[r2SCAN+rVV10] Ba3SmInS6 (R-3c): splitting of the top two valence bands = 0.00 eV
[r2SCAN+rVV10] C9H18CoN3OS2 (P-1): electron occupation of the 2p subshell per nitrogen atom = 3.1, occupied N 2p band center relative to the valence band maximum = -6.48 eV, electron occupation of the 1s subshell per hydrogen atom = 0.7, occupied H 1s band center relative to the valence band maximum = -6.43 eV, electron occupation of the 3d subshell per cobalt atom = 7.5, occupied Co 3d band center relative to the valence band maximum = -1.83 eV
[r2SCAN] AgPtTeO6 (C2/c): Pugh's ductility index (B/G) = 2.68, longitudinal sound velocity = 4.62 km/s, transverse sound velocity = 2.31 km/s, average acoustic velocity = 2.59 km/s, Debye temperature (Θ_D) = 331 K, κ_min = 0.95 W/m-K
[r2SCAN] Rb3La3PuO8 (R-3m): net magnetization = 0.27 μB per atom
[r2SCAN] ScZr2TiO (P4/mmm): scandium 3d density of states at the Fermi energy per eV per scandium atom = 0.36, zirconium 4d density of states at the Fermi energy per eV per zirconium atom = 0.48, titanium 3d density of states at the Fermi energy per eV per titanium atom = 1.02, oxygen 2p density of states at the Fermi energy per eV per oxygen atom = 0.017
[r2SCAN] BaCoPuS3 (Cmcm): mean Bader charge on barium atoms = 1.48 e, mean Bader charge on cobalt atoms = 0.56 e, mean Bader charge on plutonium atoms = 1.72 e, mean Bader charge on sulfur atoms = -1.25 e
[r2SCAN] ThP7 (P212121): V_zz at the Th nucleus = 14.5 ×10²¹ V/m², thorium electric field gradient (EFG) asymmetry parameter = 0.55, magnitude of the Th quadrupole coupling constant = 1089 MHz, Th NQR frequency ν_NQR (highest line) = 310 MHz
[r2SCAN] MnCuAu5 (P4/mmm): V/N = 17.1 Å³ per atom
[r2SCAN] BaSr2Ag2Sn2 (R-3m): 400–700 nm absorption cross section per volume of a sphere in water in the small-particle limit = 16 μm²/μm³, 700–1350 nm absorption cross section per volume of a sphere in water in the small-particle limit = 2.3 μm²/μm³
[r2SCAN+U] BaCoNb2O8 (P-1): hole effective mass along a direction 8° from [1−10] = 6.6 m_e, hole effective mass along a direction 11° from [110] = 15 m_e, hole effective mass at 11° from the normal to the ab plane = 42 m_e
[r2SCAN] Li2B2S5 (Cmcm): Pugh's ductility index (B/G) = 2.20, longitudinal sound velocity = 4.27 km/s, transverse sound velocity = 2.27 km/s, average acoustic velocity = 2.54 km/s, Debye temperature (Θ_D) = 279 K, κ_min = 0.67 W/m-K
[r2SCAN] Mg3Ag2Al4 (C2/m): V/N = 18.9 Å³ per atom
[r2SCAN] MgZn2Al6 (C2/m): bare Drude plasma energy = 9.81 eV, smallest eigenvalue of the unscreened plasma frequency tensor = 9.14 eV, energy of the lowest-lying plasmon = 14.99 eV, plasmonic FOM (−Re ε/Im ε) at 633 nm = 1.2, solar absorptance α_s (opaque) = 11 %, daylight transmission at 10 nm thickness = 8 %
[HSE06] MgCuAs (P4/nmm): theoretical band gap = 0.23 eV
[r2SCAN+rVV10] Ag5PuBr12 (C2/m): Pu-site μ_spin magnitude (incl. SOC) = 3.90 Bohr magnetons
[r2SCAN] YIrPdSi2 (I-4m2): DOS(E_F) (with SOC) = 0.50 per eV per atom